First-principles data

TiSnTe₄ in No. 156 by LDA → volume 27 Å³/atom
Na₂LiI₃Br₆ in No. 12 by HSE06 → volume 36 Å³/atom